Co(CH2CHCH) on Al/Co-terminated CoAl(110); rev-vdW-DF2; shortest bond from adsorbate Co to surface Co 2.23 Å; shortest Co-Al distance (adsorbate Co, surface Al) 2.50 Å; shortest C-Co distance (adsorbate C, surface Co) 1.93 Å; shortest C-Al distance (adsorbate C, surface Al) 2.21 Å; longest C–H bond in the adsorbed species 1.13 Å; longest Co–C bond in the adsorbed species 2.36 Å